Task: estimate the r²SCAN result for FeV2O6 (space group P42/mnm).
Answer: net spin moment 0.44 Bohr magnetons per atom

Q: What does r²SCAN give for RaNiMn$_2$O$_6$ (space group Cm) (remark: the magnetic order is undecided)?
A: The net spin moment is 0.40 Bohr magnetons per atom.